| formula | case | method | remark | result |
|---|---|---|---|---|
| bare (110)-oriented molybdenum surface | surface Mo atom (bonded to 10 Mo, and to 2 C and Ru of the adsorbate; 0.2 Å above the adsorbate-free surface's top heavy atom) beside intact adsorbed RuCp2, surface coverage 0.89 nm⁻² | RPBE ΔSCF on r2SCAN+rVV10 geometries | its lab check passed, but had no case like this; partly dissociated, with a bond stretched by over 18% | Mo 3d5/2 core-level binding energy (CLBE, Fermi-level reference, aligned to one measured peak) 228.07 eV; Mo 3d5/2 CLS relative to the substrate component 0.17 eV |
| hydroxyl-covered monoclinic ZrO2(-111) with a bridging OH density of 4.5 × 10¹⁴ cm⁻² | Mo atom (bonded to O and 4 Cl, and to 2 O of the surface) of intact adsorbed MoOCl4, surface coverage 0.75 nm⁻² | r2SCAN ΔSCF on r2SCAN+rVV10 geometries | its lab check passed, but had no case like this; its calibration, in a metal, may not carry over; a bond of the surface opens; less sure, as electrons probably drifted into a level that the hole pulls down; functionals disagree widely; less sure for a transition metal in a compound | Mo 3d5/2 binding energy (referenced to the vacuum level of the adsorbate-free surface, calibrated to one measured line) 237.54 eV |